Fe2Pt2PdMn2Ni (space group C2/m) by PET-OMat-S (machine-learned potential) → energy of mixing from Fe2Pt2PdNi3 and Fe2Pt2PdMn3 in the C2/m structure -48.90 meV/atom